Formula & Symmetry & Case & Theory & Index of refraction at 589 nm & Birefringence at 589 nm \\
\hline
LaScSe3 & Pnma & gap: HSE06, wavelength: 589, thickness: 500 & r²SCAN+rVV10 with independent particles and HSE06's gap, at 589 nm & 3.12 & 0.131 \\
ordered NbI₂.₅Br₁.₅ & P1, #1 & gap: HSE06, wavelength: 589, thickness: 500 & r²SCAN+D4 with independent particles and HSE06's gap, at 589 nm & 3.21 & 0.977 \\
La3BiS6 & P21/m & gap: HSE06, wavelength: 589, thickness: 500 & r²SCAN+rVV10 with independent particles and HSE06's gap, at 589 nm & 3.20 & 0.079 \\
Mg₂ZnP₂ & P3̄m1, #164 & gap: HSE06, wavelength: 589, thickness: 500 & r²SCAN with independent particles and HSE06's gap, at 589 nm & 3.41 & 0.176 \\